NH2 adsorbed on bare Al(111), coverage 0.91 per nm², intact | r²SCAN+rVV10 | work function shift upon adsorption: -0.43 eV | adsorbate spin magnetic moment from Hirshfeld partitioning (absolute value): 0.00 Bohr magnetons
H adsorbed on the Al/Sc-terminated (111) surface of Al3Sc with 14.6 preadsorbed N atoms per nm², 1.16 nm² of surface per periodic cell | rev-vdW-DF2 (remark: the surface itself rearranges; the layer rearranges into a lower form than its reference; may include a further rebuilding of the surface) | adsorbate-induced work function change: -0.15 eV | highest unscaled harmonic adsorbate frequency ω_max: 1235 cm⁻¹
Al(N(CH3)2)(CH3) adsorbed on Al-terminated Al3Ta(110) | rev-vdW-DF2 | change in work function due to adsorption of one adsorbate per 1.4 nm²: -0.36 eV | highest unscaled harmonic adsorbate frequency ω_max: 2993 cm⁻¹
Al(iPr-amd)Cl adsorbed on Al-terminated θ-CuAl2(001), iPr-amd: N,N'-diisopropylacetamidinate | rev-vdW-DF2 | change in work function due to adsorption of one adsorbate per 1.83 nm²: -0.12 eV | highest unscaled harmonic adsorbate frequency ω_max: 3054 cm⁻¹
CO adsorbed on the clean Ti(0001) surface, molecularly adsorbed at 0.84 per nm² | r²SCAN+rVV10 (remark: the slab's magnetism is unchecked; the slab's magnetism is probably much exaggerated) | work function shift upon adsorption: 0.10 eV | adsorbate spin magnetic moment from Hirshfeld partitioning (absolute value): 0.03 Bohr magnetons
C2H2 adsorbed on Ru(0001), with a quarter layer of O in hcp hollows (2×2), coverage 0.99 per nm², intact | r²SCAN+rVV10 | work function shift upon adsorption: -0.32 eV
Si2H6 adsorbed on the clean Cu(111) surface, molecularly adsorbed at 1.14 per nm² | r²SCAN+rVV10 (remark: partly dissociated, with a bond stretched by over 18%; at best metastable, as a reacted form is lower in r2SCAN+rVV10) | work function shift upon adsorption: -0.45 eV
AlEt3 adsorbed on bare Mo(110), molecularly adsorbed at 0.89 per nm² | r²SCAN+rVV10 (remark: at best metastable, as a reacted form is lower in r2SCAN+rVV10) | work function shift upon adsorption: -0.86 eV